## GeSi₅ (P3m1), +1.5% biaxial strain in the (0001) plane
PBEsol results
strain perpendicular to the (0001) plane: -0.629 %

## GeBi₄Te₇ (P3̄m1), +1% biaxial strain in the (0001) plane
rev-vdW-DF2 results
strain perpendicular to the (0001) plane: -1.108 %

## ordered Mg₀.₅Zn₀.₅Te (P3m1), -0.8% biaxial strain in the (0001) plane
PBEsol results
strain perpendicular to the (0001) plane: 0.554 %

## 1T-HfS₂, -2% biaxial strain in the (0001) plane
PBE+D3(BJ) results
strain perpendicular to the (0001) plane: 0.728 %